compound; system; functional; remark; result
gaseous Cu(O2CH)2; name: bis(formato)copper; ωB97X-D3(BJ); -; vibrational zero-point energy 1.313 eV
AlCp adsorbed on Al-terminated γ-TiAl(110); -; rev-vdW-DF2; this method missed its lab check; "formation energy (against AlCp(g)) -2.02 eV; formation energy E_f with respect to solid aluminum and gaseous CH4 and H2 4.70 eV"